Q: What does r²SCAN give for Ca18HfO42Sn11 in P1?
A: The volume is 13.1 Å³ per atom.

Task: estimate the HSE06 result for ThB4O8 in C2/m.
Answer: calculated energy gap 5.90 eV

Task: estimate the r²SCAN result for neodymium nitride in F-43m.
Answer: formation energy per atom -1.41 eV per atom
Measurements on NdN (rock salt, Fm-3m) find a formation enthalpy of -327 kJ/mol.

Q: What does HSEsol give for Cd2GeLi4O8Sn in Pm?
A: The formation energy per atom is -1.77 eV per atom.

Q: What does HSE06+D3 give for GeAsS3Cl in C2/m?
A: The formation energy per atom is -0.40 eV per atom.

Q: What does r²SCAN give for Ag3Ni2O6 in P63/mcm?
A: The net magnetization is 0.09 Bohr magnetons per atom.

Q: What does PBEsol give for B4C5Ta6 in C2/m?
A: The volume is 10.0 Å³ per atom.

Q: What does HSE06 give for O13Pb4Ta2Ti2 in C2221?
A: The calculated lowest direct bandgap is 2.77 eV, the density ρ is 8.70 g/cc and the E_hull (compound itself excluded from the hull) is -5 meV per atom.

Q: What does r²SCAN give for the (100) surface of Ge3Os8Ti5 in Pm-3m?
A: The work function φ is 3.68 eV.

Task: estimate the r²SCAN result for MgHf4Nb6Sn4C8 in P2/m.
Answer: K_0 138 GPa

Q: What does r²SCAN give for Mn5GeSi2 in Cmcm?
A: The formation energy per atom is -0.31 eV per atom.

Q: What does r2SCAN+rVV10 give for CsZnAlF6 in Imma?
A: The volume is 14.2 Å³ per atom.